DFT results

crystal; system; functional; remark; result
clean cobalt (0001) surface; "reaction MoCl5 → MoCl5* (between the inhibitors) at a full inhibitor layer of acetylacetone (enol) (bound by Hacac → C5H7O2* + ½ H2; 2.7 per nm²), 1.47 nm² cell, gas at 10 Pa"; transition-state theory on optB88-vdW//r²SCAN+rVV10; "not checked against measurements; each molecule is taken to wait as the bound ion; from a constrained structure, not a true saddle; other bonds change too; the inhibitors move aside, over an unknown barrier; the top may be a constrained point on the way into the layer; with estimated vibrations"; log10 of the reverse rate constant in s⁻¹ (400 °C) -0.8
single layer of In2S3 adopting an α-In2Se3-type lattice; at -4% biaxial strain, relaxed from a polar start, fourfold metal below and sixfold above; r²SCAN; "not checked against measurements; another form is lower than the polar one"; "lattice constant 3.733 Å; thickness between its outer atomic planes 6.55 Å; height of the middle anion above the metals' mean 0.353 Å; out-of-plane 2D polarization (positive upward) -14.88 pC/m; electrostatic potential step (vacuum above minus below) -1.681 V; mean in-plane 2D stress (positive if tensile) -5.54 N/m"
oxidative attack of aqueous HO2⁻ on the Si–H bond of SiHF2-H; 3 further explicit waters, etchant at 1 mol/L, multistep oxidation; DLPNO-CCSD(T)/CBS//B3LYP-D4 plus ωB97M-V/SMD solvation; this method missed its lab check; "Gibbs energy of the fourth intermediate relative to the separated reactants (adduct, 25 °C) -44.9 kJ/mol; Gibbs energy of the fifth transition state relative to the separated reactants (H-O forms, Si-H breaks, O-O breaks and H transfer, 25 °C) 10.8 kJ/mol; Gibbs energy of the product complex relative to the separated reactants (25 °C) -514.4 kJ/mol"
first transition state in the aqueous oxidation of the Ga-P bond of Ga(OH)2(H2O)-PH2 (a cluster model of GaP) by HO2⁻; "3 further explicit waters, etchant at 1 mol/L, multistep oxidation; at this point: P-O forms and O-O breaks"; ωB97M-V/SMD//B3LYP-D4; probably too high, as this functional overestimates saddles with a long O-O bond; "Ga-P Wiberg bond order (bond to the leaving group) 0.82; intrinsic atomic orbital charge on the central Ga 1.11 e; intrinsic atomic orbital charge on the leaving P -0.07 e"
adsorbate-free Ir(111); "surface Ir atom (bonded to 9 Ir, and to O of the adsorbate; level with the adsorbate-free surface's top heavy atom; one of 2 alike) beside intact adsorbed CF3COOH, coverage 0.98 per nm²"; r²SCAN on r²SCAN+rVV10 geometries; -; "Bader charge of Ir (ground state) 0.14 e; Bader charge of Ir (with the core hole, counting its charge) -0.03 e; range of the initial-state Ir 4f7/2 shifts over the like atoms (highest less lowest) 0.08 eV"
am-InGaZnO4; "O atom (bonded to 2 Ga and 1 Zn; 2.76 Å from the defect) at an O vacancy holding one H (charge -1; as H on metal; the missing O was bonded to 2 Ga and 1 Zn; nearest metals Ga at 1.9 Å, Zn at 2.5 Å, Ga at 2.9 Å, Ga at 3.1 Å and In at 3.6 Å)"; HSE06 on r²SCAN geometries; "such values missed their lab check; a learned potential made the glass; metals trap two of the electrons, and in HSE06 such forms are almost never as stable as charge +1; includes a lasting rearrangement of the glass"; quadrupole coupling C_Q of ¹⁷O 5.62 MHz
zinc oxide (ZnO); tin dopant on a zinc site complexed with a lithium dopant on a zinc site (SnZn–LiZn), charge +1, atom: Sn with 5 O at 1.97 to 2.15 Å, part of the defect; r²SCAN; -; Bader charge of Sn (ground state) 2.39 e
cleavage of the Si–O bond by aqueous OH⁻ in the Si(OH)3-OSi(OH)3 cluster model of SiO2; 6 further explicit waters, etchant at 1 mol/L, an alternative to the lowest path found, associative path; PBE0-D3(BJ)/SMD//B3LYP-D4; this method missed its lab check; Gibbs energy barrier at 25 °C (largest rise from the reactants or any minimum reached first) 69.3 kJ/mol